DFT results

gas-phase reaction SiH3(nBu) → SiH4 + C4H8, C4H8: 1-butene | ωB97M-V//PBE0-D3(BJ) (remark: not checked against measurements) | Δ‡H at 298 K (one step) 309.0 kJ mol⁻¹ | single-step barrier height in Gibbs free energy at 298 K and 1 bar 313 kJ mol⁻¹ | single-step barrier height in Gibbs free energy at 500 K and 1 bar 314 kJ mol⁻¹ | single-step barrier height in Gibbs free energy at 700 K and 1 bar 316 kJ mol⁻¹
gas-phase reaction Al(C2H5)3 → AlH(C2H5)2 + C2H4 | CCSD(T)//PBE0-D3(BJ) (remark: the same calculation in ωB97M-V missed its lab check on main-group barriers) | one-step enthalpy of activation, 298 K 126.0 kJ mol⁻¹
gas-phase reaction HCHO → CO + H2 | CCSD(T)//PBE0-D3(BJ) (remark: the same calculation in ωB97M-V missed its lab check on main-group barriers) | one-step enthalpy of activation, 298 K 341.6 kJ mol⁻¹
gas-phase reaction Zn(C2H5)(dmap) → ZnH(C2H5) + CH3N(CH3)CH2C(CH3)O, dmap: 1-dimethylamino-2-propoxide | RPBE//PBE0-D3(BJ) (remark: the same calculation in ωB97M-V missed its lab check on main-group barriers) | one-step enthalpy of activation, 298 K 125.5 kJ mol⁻¹
gas-phase addition Mo((CH3)3CN)2(N(CH3)2)2 + H2 → MoH((CH3)3CNH)((CH3)3CN)(N(CH3)2)2 | PBE0-D3(BJ)//ωB97X-D3(BJ) (remark: not checked against measurements) | activation enthalpy ΔH‡ at 298 K for the singlet pathway from isolated reactants 145.9 kJ mol⁻¹
gas-phase oxidative addition of SiH₂Cl₂ to Mo(CO)₅ to form Mo(SiH₂Cl)Cl(CO)₅ | ωB97M-V//ωB97X-D3(BJ) (remark: this method missed its lab check on activation energies) | activation enthalpy ΔH‡ at 298 K for the singlet pathway from isolated reactants 8.6 kJ mol⁻¹
the gas-phase reaction Ru(chd)(CO)2 + Si(CH3)(OSiH3)3 → Ru(Si(OSiH3)3)(CH3)(chd)(CO)2, second reactant: a molecular model of a methyl; surface modeled: a low-k organosilicate; chd: 1,3-cyclohexadiene | PBE0-D3(BJ)//ωB97X-D3(BJ) (remark: not checked against measurements) | activation enthalpy ΔH‡ at 298 K for the singlet pathway from isolated reactants 33.6 kJ mol⁻¹
gas-phase reaction Ta(NEtMe)5 + NH3 → Ta(NH2)(NEtMe)4 + HNEtMe | PBE0-D3(BJ) (remark: not checked against measurements; the barrier from the reactants' complex may be much higher) | Δ‡H (one step, 298 K, from separated reactants) 21.9 kJ mol⁻¹ | entropy of the transition state relative to the separated reactants at 298 K and 1 bar, single step -170 J/(mol K)
gas-phase reaction Hf(CH3O)3Cp + SiH3OH → Hf(OSiH3)(CH3O)2Cp + CH3OH, second reactant: a molecular model of a lone silanol, in its smallest model; surface modeled: silica | PBE0-D3(BJ)//ωB97X-D3(BJ) (remark: not checked against measurements; the saddle lies below the separated products) | activation enthalpy ΔH‡ at 298 K for the singlet pathway from isolated reactants -28.4 kJ mol⁻¹
formation of atomic Cu and CH$_{3}$Cl from CuCl and CH$_{3}$ by gas-phase abstraction | r2SCAN-D4//ωB97X-D3(BJ) (remark: the same calculation in ωB97M-V missed its lab check on activation energies; the saddle lies below the separated products) | activation enthalpy at 298 K relative to the separated reactants on the doublet surface 14.7 kJ mol⁻¹
gas-phase reaction TiI4 + H2O → TiI3(OH) + HI | CCSD(T)//PBE0-D3(BJ) (remark: not checked against measurements; the barrier from the reactants' complex may be much higher) | Δ‡H (one step, 298 K, from separated reactants) 50.9 kJ mol⁻¹
gas-phase reaction Zn(iPr)2 + H2O → Zn(iPr)(OH) + C3H8 | r2SCAN-D4//PBE0-D3(BJ) (remark: not checked against measurements; the barrier from the reactants' complex may be much higher) | Δ‡H (one step, 298 K, from separated reactants) 59.4 kJ mol⁻¹
gas-phase reaction GeH3(vinyl) → GeH4 + C2H2 | ωB97M-V//PBE0-D3(BJ) (remark: not checked against measurements) | Δ‡H at 298 K (one step) 379.0 kJ mol⁻¹ | single-step barrier height in Gibbs free energy at 298 K and 1 bar 376 kJ mol⁻¹ | single-step barrier height in Gibbs free energy at 500 K and 1 bar 373 kJ mol⁻¹ | single-step barrier height in Gibbs free energy at 700 K and 1 bar 371 kJ mol⁻¹
the gas-phase reaction TaF4(OEt) → TaHF4 + MeCHO | ωB97M(2)//PBE0-D3(BJ) (remark: not checked against measurements; the saddle lies below the separated products) | Δ‡H at 298 K (one step) 185.4 kJ mol⁻¹
gas-phase abstraction Ru(chd)(CO)3 + H → Ru(cyclo[CH2CHCHCHCHCH])(CO)3 + H2, chd: 1,3-cyclohexadiene | PBE0-D3(BJ)//ωB97X-D3(BJ) (remark: the same calculation in ωB97M-V missed its lab check on activation energies) | activation enthalpy at 298 K relative to the separated reactants on the doublet surface -0.3 kJ mol⁻¹
the gas-phase reaction CH3C(NH)NH2 → CH3CN + NH3 | ωB97M-V//PBE0-D3(BJ) (remark: this method missed its lab check on main-group barriers) | one-step enthalpy of activation, 298 K 263.0 kJ mol⁻¹
the gas-phase protolysis Pt(CH2CHCH2)2 + HCl → Pt(CH2CHCH2)Cl + CH3CHCH2 | PW6B95-D3(BJ)//ωB97X-D3(BJ) (remark: the same calculation in ωB97M-V missed its lab check on activation energies; a lower saddle may exist) | activation enthalpy ΔH‡ at 298 K for the singlet pathway from isolated reactants 73.4 kJ mol⁻¹
gas-phase reaction SiH3Et → SiH4 + C2H4 | ωB97M-V//PBE0-D3(BJ) (remark: not checked against measurements) | Δ‡H at 298 K (one step) 329.9 kJ mol⁻¹ | single-step barrier height in Gibbs free energy at 298 K and 1 bar 334 kJ mol⁻¹ | single-step barrier height in Gibbs free energy at 500 K and 1 bar 337 kJ mol⁻¹ | single-step barrier height in Gibbs free energy at 700 K and 1 bar 340 kJ mol⁻¹
gas-phase reaction In(acac)3 + NH3 → In(NH2)(acac)2 + Hacac, acac: acetylacetonato | ωB97M-V (remark: not checked against measurements; the saddle lies below the separated products; the barrier from the reactants' complex may be much higher) | Δ‡H (one step, 298 K, from separated reactants) 81.9 kJ mol⁻¹ | one-step Gibbs activation energy at 298 K and 1 bar with respect to the free reactants 124 kJ mol⁻¹ | one-step Gibbs activation energy at 500 K and 1 bar with respect to the free reactants 155 kJ mol⁻¹ | one-step Gibbs activation energy at 700 K and 1 bar with respect to the free reactants 186 kJ mol⁻¹ | entropy of the transition state relative to the separated reactants at 298 K and 1 bar, single step -143 J/(mol K)
gas-phase reaction vtms → SiH(CH3)3 + C2H2, vtms: vinyltrimethylsilane, SiC5H12 | r2SCAN-D4//PBE0-D3(BJ) (remark: the same calculation in ωB97M-V missed its lab check on main-group barriers) | one-step enthalpy of activation, 298 K 356.0 kJ mol⁻¹
gas-phase reaction OCHNCO → NHCO + CO | r2SCAN-D4//PBE0-D3(BJ) (remark: the same calculation in ωB97M-V missed its lab check on main-group barriers) | one-step enthalpy of activation, 298 K 219.7 kJ mol⁻¹
exchange reaction MoO$_{2}$I$_{2}$(g) + Al(CH$_{3}$)$_{3}$(g) → MoO$_{2}$(CH$_{3}$)I(g) + Al(CH$_{3}$)$_{2}$I(g) | ωB97M-V//ωB97X-D3(BJ) (remark: not checked against measurements) | activation enthalpy ΔH‡ at 298 K for the singlet pathway from isolated reactants -32.3 kJ mol⁻¹
gas-phase reaction Zr(N(CH3)2)4 → ZrH(N(CH3)2)3 + CH3NCH2 | r2SCAN+rVV10//PBE0-D3(BJ) (remark: the same calculation in ωB97M-V missed its lab check on main-group barriers; the saddle lies below the separated products) | one-step enthalpy of activation, 298 K 165.7 kJ mol⁻¹
gas-phase reaction Ta(NtBu)(NEt2)3 + H2 → Ta(NtBu)H(NEt2)2 + HNEt2 | ωB97M(2)//PBE0-D3(BJ) (remark: not checked against measurements) | Δ‡H (one step, 298 K, from separated reactants) 107.4 kJ mol⁻¹
gas-phase reaction Ru(C2H5)Cp(CO)2 + Si(OH)4 → Ru(OSi(OH)3)(C2H5)(CO)2 + CpH, second reactant: a molecular model of a silanol, in a model with no Si-H; surface modeled: silica | ωB97M-V//ωB97X-D3(BJ) (remark: not checked against measurements; the saddle lies below the separated products; another of the model's groups binds in the highest saddle, which may lie too low; part of the path wasn't followed, so the barrier may be higher) | activation enthalpy ΔH‡ at 298 K for the singlet pathway from isolated reactants 118.6 kJ mol⁻¹
exchange reaction Rh(CH$_{2}$CHCH$_{2}$)$_{3}$(g) + Al(CH$_{3}$)$_{3}$(g) → Rh(CH$_{2}$CHCH$_{2}$)$_{2}$(CH$_{3}$)(g) + Al(CH$_{2}$CHCH$_{2}$)(CH$_{3}$)$_{2}$(g) | PBE0-D3(BJ)//ωB97X-D3(BJ) (remark: not checked against measurements; the saddle lies below the separated products; part of the path wasn't followed, so the barrier may be higher; a lower saddle may exist) | activation enthalpy ΔH‡ at 298 K for the singlet pathway from isolated reactants 50.6 kJ mol⁻¹
gas-phase reaction Ti(MeCp)Et3 → Ti(MeCp)HEt2 + C2H4 | r2SCAN-D4//PBE0-D3(BJ) (remark: not checked against measurements) | Δ‡H at 298 K (one step) 136.6 kJ mol⁻¹
gas-phase reaction HfCpCl3 + Si(OH)(OSiH3)3 → HfCp(OH)Cl2 + SiCl(OSiH3)3, second reactant: a molecular model of a lone silanol; surface modeled: silica | r2SCAN-D4//ωB97X-D3(BJ) (remark: not checked against measurements; the saddle lies below the separated products; another of the model's groups binds in the highest saddle, which may lie too low) | activation enthalpy ΔH‡ at 298 K for the singlet pathway from isolated reactants 37.4 kJ mol⁻¹
gas-phase reaction Al(iPr)3 + HF → Al(iPr)2F + C3H8 | PBE0-D3(BJ) (remark: not checked against measurements; the reactants first form a complex; the barrier from the reactants' complex may be much higher) | Δ‡H (one step, 298 K, from separated reactants) -30.6 kJ mol⁻¹ | entropy of the transition state relative to the separated reactants at 298 K and 1 bar, single step -159 J/(mol K)
the gas-phase reaction Ti(NMe2)4 + H2S → Ti(NMe2)3(SH) + HNMe2 | PBE0-D3(BJ) (remark: not checked against measurements; the barrier from the reactants' complex may be much higher) | Δ‡H (one step, 298 K, from separated reactants) -10.5 kJ mol⁻¹ | entropy of the transition state relative to the separated reactants at 298 K and 1 bar, single step -151 J/(mol K)
gas-phase oxidative addition Ru(dmbd)(CO)2 + CH3OH → RuH(CH3O)(dmbd)(CO)2, dmbd: 2,3-dimethylbutadiene | ωB97M-V//ωB97X-D3(BJ) (remark: this method missed its lab check on activation energies; part of the path wasn't followed, so the barrier may be higher) | activation enthalpy ΔH‡ at 298 K for the singlet pathway from isolated reactants 76.6 kJ mol⁻¹
gas-phase reaction ZrCl3(StBu) → ZrCl3(SH) + Me2C=CH2 | ωB97M(2)//PBE0-D3(BJ) (remark: not checked against measurements) | Δ‡H at 298 K (one step) 164.2 kJ mol⁻¹